Computed values

According to HSE06, a silicon-site vacancy (V_Si) in zinc blende SiGe (an ordered alloy, charge -2, spin 1, about C3v symmetry, nucleus: Ge with 4 Si at 2.40 to 2.41 Å, 4.1 Å from the atom with the most spin, mean of 3 alike) (remark: the ground state is unsure; the isotropic part lacks core polarization) has a principal HFCC A(⁷³Ge), smallest in magnitude of -3.14 MHz, a ⁷³Ge hyperfine principal value A2 (ordered by magnitude) of -3.25 MHz and a largest-magnitude principal value of the ⁷³Ge hyperfine tensor of -5.35 MHz.

At the HSE06 level, a vacancy of Ge in rutile GeO2 [P42/mnm] (charge -2, spin 1, about Ci symmetry, nucleus: Ge with 6 O at 1.87 to 1.94 Å, 3.27 Å from the atom with the most spin, mean of 2 alike) (remark: the isotropic part lacks core polarization) shows a principal HFCC A(⁷³Ge), smallest in magnitude of 0.60 MHz, a ⁷³Ge hyperfine principal value A2 (ordered by magnitude) of 0.71 MHz and a largest-magnitude principal value of the ⁷³Ge hyperfine tensor of 0.73 MHz.